[optB88-vdW] Pb2SiGe2 in No. 160: N(E) within ~0.2 eV of E_F = 0.293 states/eV per atom